DFT results

At the DFT (r2SCAN) level, monoclinic Y₂ScIr₂ (space group C2/m, #12) shows a unscreened plasma energy of free electrons of 2.16 eV, a least unscreened plasma energy over polarisations of 1.74 eV, a lowest plasmon of 11.82 eV, a sunlight absorbed by an opaque piece of 46 %, a daylight through a 10 nm film of 24 % and a width of hyperbolic range of 0.00 eV.
According to DFT (r2SCAN), Ba3Sr3Ca8 (space group C2/m) has an energy of formation of 0.01 eV/atom.
According to DFT (r2SCAN), trigonal PaVSiO₆ (space group P312, #149) has a field gradient Vzz (V) of 9.67 ×10²¹ V/m², a field gradient's asymmetry (V) of 0.01, a quadrupole coupling size (V) of 12.2 MHz, a highest NQR line (V) of 2.61 MHz, a field gradient Vzz (Si) of 0.10 ×10²¹ V/m² and a field gradient's asymmetry (Si) of 0.04.
According to DFT (r2SCAN), orthorhombic LaAgAl₂Si (space group Imm2, #44) has an electrons per atom (filled shells, La 5d) of 2.3, a band centre from the Fermi level (filled shells, La 5d) of -2.74 eV, an electrons per atom (filled shells, La 4f) of 0.2, a band centre from the Fermi level (filled shells, La 4f) of -2.01 eV, an electrons per atom (filled shells, Ag 4d) of 9.7 and a band centre from the Fermi level (filled shells, Ag 4d) of -6.05 eV.